1. AgScP2O7 (space group C2, monoclinic), neutral V(P), 33-atom cell, from the pure elements: DFT-r2SCAN (remark: doubtful: it includes the strain energy of another functional's geometry) defect formation enthalpy ΔHf 12.3 eV
2. K4Cd2PbSn (space group Amm2): DFT-HSE06 calculated VBM–CBM gap 0.3 eV